We ran MS2 on MgZnSe2 (Aem2) (remark: doubtful: it includes the strain energy of another functional's geometry) and found that its energy relative to the I-42d ordering is 0.948 meV/atom.
We ran HSE06 on AgAlTe2 (Pmn21) (remark: doubtful: it includes the strain energy of another functional's geometry) and found that its energy relative to the I-42d ordering is 85.17 meV/atom.
We ran PET-OMAD-S (machine-learned potential) on ZnGeAs₂ (Ama2, #40) and found that its energy relative to the I-42d ordering is 27.59 meV/atom.
When Ta₂Co₂AlAs (Ama2, #40) is calculated with MS1 (remark: doubtful: it includes the strain energy of another functional's geometry), the energy relative to the I-42d ordering is 7.985 meV/atom.